Computed values

orthorhombic Ag$_{2}$AsOF$_{5}$ [Imm2], ε$_{biax}$ = +1% in the (001) plane
functional: HSE06
lattice constant a: 6.413 Å
lattice constant b: 7.925 Å
lattice constant c: 6.418 Å
density: 4.090 g/cm³
mean distance to the nearest neighbour: 1.860 Å
shortest distance from F to its first shell of neighbours: 1.769 Å

tetragonal AgMg$_{2}$BaSi [I4mm], ε$_{biax}$ = +1% in the (001) plane
functional: r2SCAN
lattice constant a: 4.622 Å
lattice constant c: 11.89 Å
density: 4.209 g/cm³
mean distance to the nearest neighbour: 2.873 Å
shortest distance from Mg to its first shell of neighbours: 2.776 Å
longest distance from Mg to its first shell of neighbours: 2.903 Å